Computed values

crystal	symmetry	system	functional	remark	result
CsRbIn2As2O	Cm	-	MACE-MPA-0 (machine-learned potential)	-	S-wave velocity of the polycrystalline material 1.649 km/s; θ_D from elastic constants 176.3 K
Ti5TaN6	C2/m	neutral He(i) center, 36-atom cell, from the pure elements	r2SCAN+SOC	doubtful: it includes the strain energy of another functional's geometry	E_f 4.98 eV
In3P2As	P-4m2	-	r²SCAN	-	unit cell dimension a 4.226 Å; unit-cell parameter c 17.90 Å
Co4InSe8	F-43m	Sn(In) center, 1 in 4	PBEsol	-	DOS within ~0.4 eV of E_F 0.618 states/eV per atom
MoOCl3	C2	neutral v(O) center, 30-atom cell	SCAN0	-	calculated highest occupied to lowest unoccupied eigenvalue gap 2.191 eV; total spin moment m_s of the cell 8 μ_B; highest spin magnetic moment among all atomic sites 2.023 μ_B
Zr6CN2	P-31m	neutral v(N) center, 27-atom cell, from the pure elements	LDA	doubtful: it includes the strain energy of another functional's geometry	E_f 4.83 eV
TeP2O6F2	P-3	sheet, 1 layer	SevenNet-l3i5+D3(BJ) (machine-learned potential)	-	heat of formation -1.94 eV per atom
β-NaFeO2-type MgSiN2	-	Se(N) center (site 2 of 2), 3.12% Se	PBEsol	-	total spin moment m_s of the cell 1 μ_B; highest spin magnetic moment among all atomic sites 0.083 μ_B
ordered In0.25Ga0.75Te0.25Se0.5S0.25	Pm	-	PET-OMAD-S+D3(BJ) (machine-learned potential)	-	bulk modulus B 34 GPa
(100) ordered Sb2Se0.5Te2.5 surface	Imm2	8.7 Å film	r²SCAN	-	DOS within ~0.2 eV of E_F 0.358 states/eV per atom
Y2Se2Te	Immm	-	PBEsol	-	atomic volume 30.9 Å³ per atom
Ta2WN3	P3	Sb substituting for W, 1 in 6	r2SCAN+SOC	-	DOS within ~0.4 eV of E_F 0.280 states/eV per atom
Mn6Co6WGe5	P-62m	far pair	BEEF-vdW	doubtful: the cell, or its vacuum, may be too small for this result	total spin moment m_s of the cell 30.67 μ_B
In2AlPSb2	I-4m2	Ge(Al) center, 1 in 5	HSE06	-	calculated largest energy gap near the Fermi level 0.464 eV; calculated highest occupied to lowest unoccupied eigenvalue gap 0.000 eV
LaSc3Zn4	P4/mmm	Ta(Sc) center (site 2 of 3), 1 in 12	PBEsol	-	substitution energy 1.80 eV
ordered Ga0.4Al0.6P	Cm	-	HSE06	-	theoretical density 3.053 g/cc; average nearest-neighbour interatomic distance 2.366 Å; unit cell dimension a 12.82 Å; lattice parameter b 3.865 Å; unit-cell parameter c 9.467 Å; angle between the a and c axes of the conventional cell 119.5 °